1. aminated monoclinic HfO2(001) surface with 3.8 NH2 and 3.8 OH groups per nm² (all in bridging sites), reaction N-H* + MoO2Cl2 → N-MoO2Cl* + HCl at a full inhibitor layer of aniline (bound by aniline + NH2* → C6H6N* + NH3; 3.8 per nm²), less one molecule per cell,, at a gas pressure of 10 Pa, in a 1.06 nm² simulation cell: transition-state theory on optB88-vdW//r2SCAN+rVV10 (remark: not checked against measurements; the slab has a lower form; with estimated vibrations) Arrhenius activation energy of the gaseous product's desorption step, 400 °C 0.55 eV, decadic logarithm of the rate constant for release of the gaseous product from the surface in s⁻¹ at 400 °C 11.4